Computed values

Q: What does r²SCAN+rVV10 give for the band of the O-H stretch of hydrogen-bonded OH bonded to Si (one mode per cell) at the reacting site before the step O-H* + (O)2MoCl3* → (O)3MoCl2* + HCl (earlier: MoCl5 binds at O-H and loses Cl as HCl, then the grafted group loses Cl as HCl to another O-H) on amorphous SiO2 surface with 4.1 OH groups per nm² (1.5 nm² supercell) (remark: one small patch, and a learned potential made the glass)?
A: The mean length of the stretching bonds is 0.972 Å and the hydrogen-bond length from H to O is 2.01 Å.